First-principles data

We ran r2SCAN with half a core hole on an O atom (neighbours Ga at 1.97 Å (which has 6 O), In at 2.06 Å (5 O), In at 2.22 Å (6 O), Ga at 2.30 Å (5 O); 2.05 Å from the defect) at an O vacancy (charge +2; the missing O was bonded to 2 In and 1 Ga; nearest metals In at 2.2 Å, In at 2.2 Å, Ga at 2.9 Å, In at 3.1 Å and Ga at 3.2 Å) in a-InGaO (In:Ga = 2:1) (remark: such values missed their lab check; a learned potential made the glass) and found that its shift of the onset of the O K-edge absorption (relative to the same atom without the defect) is -0.91 eV and its shift of the centroid of the O K-edge absorption (relative to the same atom without the defect) is -0.61 eV.

When an O atom (neighbours Ga at 1.87 Å (which has 4 O), Ga at 1.89 Å (4 O), Ga at 1.93 Å (4 O); 1.67 Å from the defect) at an O vacancy (charge +2; the missing O was bonded to 1 In and 2 Ga; nearest metals Ga at 2.0 Å, Ga at 2.1 Å, In at 2.2 Å, Ga at 3.3 Å and Ga at 3.5 Å) in a-InGaO (In:Ga = 1:2) is calculated with LAK with a full core hole on r2SCAN geometries (remark: such values missed their lab check; a learned potential made the glass), the shift of the onset of the O K-edge absorption (relative to the same atom without the defect) is 0.22 eV and the shift of the centroid of the O K-edge absorption (relative to the same atom without the defect) is -0.39 eV.

When an O atom (neighbours Ga at 1.80 Å (which has 4 O), Ga at 1.91 Å (5 O), In at 2.18 Å (5 O); 1.93 Å from the defect) at an O vacancy (charge +2; the missing O was bonded to 1 In, 2 Ga and 1 Zn; nearest metals Ga at 2.1 Å, In at 2.2 Å, Ga at 2.3 Å, Zn at 2.4 Å and Ga at 3.6 Å) in amorphous InGaZnO4 (cooled at 270 K/ps) is calculated with LAK with a full core hole on r2SCAN geometries (remark: such values missed their lab check; a learned potential made the glass), the shift of the onset of the O K-edge absorption (relative to the same atom without the defect) is 0.12 eV and the shift of the centroid of the O K-edge absorption (relative to the same atom without the defect) is -0.94 eV.

We ran r2SCAN with a full core hole on an O atom (of a hydroxyl; neighbours In at 2.20 Å (which has 5 O), Zn at 2.26 Å (5 O), In at 2.40 Å (6 O); H at 1.005 Å; 1.0 Å from the defect) at interstitial H (charge +1; as a hydroxyl; nearest metals In at 2.5 Å, In at 2.6 Å, Ga at 2.6 Å, Zn at 2.7 Å and In at 2.7 Å) in amorphous phase of In-Ga-Zn-O with 2:1:3 cation stoichiometry (remark: such values missed their lab check; a learned potential made the glass) and found that its shift of the onset of the O K-edge absorption (relative to the same atom without the defect) is 1.81 eV and its shift of the centroid of the O K-edge absorption (relative to the same atom without the defect) is 1.03 eV.

We ran r2SCAN with a full core hole on an O atom (of a hydroxyl; neighbours Zn at 2.02 Å (which has 4 O), In at 2.15 Å (6 O), In at 2.26 Å (6 O); H at 1.003 Å; 1.0 Å from the defect) at interstitial H (charge +1; as a hydroxyl; nearest metals Zn at 2.2 Å, Zn at 2.5 Å, In at 2.6 Å, In at 2.6 Å and In at 2.8 Å) in a-InZnO (In:Zn = 1:2) (remark: such values missed their lab check; a learned potential made the glass) and found that its shift of the onset of the O K-edge absorption (relative to the same atom without the defect) is 2.10 eV and its shift of the centroid of the O K-edge absorption (relative to the same atom without the defect) is 0.98 eV.

When an O atom (neighbours Ga at 1.84 Å (which has 4 O), In at 2.11 Å (6 O), In at 2.14 Å (5 O); 2.73 Å from the defect) at an O vacancy (charge 0; the missing O was bonded to 1 In and 2 Ga; nearest metals In at 1.7 Å, Ga at 1.8 Å, Ga at 2.6 Å, Ga at 3.1 Å and In at 3.8 Å) in amorphous phase of In-Ga-Zn-O with 3:2:1 cation stoichiometry is calculated with r2SCAN with a full core hole (remark: such values missed their lab check; a learned potential made the glass), the shift of the onset of the O K-edge absorption (relative to the same atom without the defect) is 0.11 eV and the shift of the centroid of the O K-edge absorption (relative to the same atom without the defect) is -0.12 eV.

When an O atom (neighbours Zn at 1.88 Å (which has 3 O), Zn at 1.99 Å (4 O), In at 2.25 Å (6 O), In at 2.53 Å (5 O); 2.4 Å from the defect) at an O vacancy (charge +2; the missing O was bonded to 1 Ga and 3 Zn; nearest metals Zn at 2.1 Å, Zn at 2.3 Å, Ga at 2.9 Å, Zn at 2.9 Å and Zn at 3.4 Å) in amorphous In-Ga-Zn oxide (In:Ga:Zn = 1:1:2) is calculated with LAK with a full core hole on r2SCAN geometries (remark: such values missed their lab check; a learned potential made the glass), the shift of the onset of the O K-edge absorption (relative to the same atom without the defect) is -0.13 eV and the shift of the centroid of the O K-edge absorption (relative to the same atom without the defect) is -0.22 eV.

When an O atom (neighbours Ga at 1.81 Å (which has 4 O), Ga at 1.85 Å (5 O), Ga at 1.96 Å (3 O); 2.5 Å from the defect) at an O vacancy (charge 0; the missing O was bonded to 2 Ga; nearest metals Ga at 1.4 Å, Ga at 1.6 Å, Ga at 2.7 Å, Ga at 3.6 Å and Ga at 3.6 Å) in amorphous Ga2O3 is calculated with r2SCAN with a full core hole (remark: such values missed their lab check; a learned potential made the glass), the shift of the onset of the O K-edge absorption (relative to the same atom without the defect) is -0.11 eV and the shift of the centroid of the O K-edge absorption (relative to the same atom without the defect) is -0.04 eV.